First-principles data

We ran DFT-PBEsol on a titanium dopant on a zirconium site in YZr₂Ga₉ in P4/mmm, tetragonal (1 of 4 replaced) and found that its N(E) within ~0.4 eV of EF is 0.399 states/eV per atom.

We ran DFT-PBEsol on an arsenic dopant on a lead site (11-fold site) in Ba₃Pb₅ in Cmcm, orthorhombic (1 of 20 replaced) and found that its N(E) within ~0.4 eV of EF is 0.482 states/eV per atom.

We ran DFT-PBEsol on the neutral vanadium vacancy in VFe₂Pt₉ in P4/mmm, tetragonal (48 atoms/cell) and found that its N(E) within ~0.4 eV of EF is 1.069 states/eV per atom, its spin polarization P close to the Fermi level is -21.41 %, its net spin magnetisation per cell is 36.66 Bohr magnetons and its maximum local spin moment is 3.345 Bohr magnetons.

When a neutral Li interstitial in Ga3Al5N7As in Cm (32-atom cell) is calculated with v2-sregTM (remark: doubtful: the cell may not be fully relaxed), the N(E) within ~0.4 eV of EF is 0.101 states/eV per atom.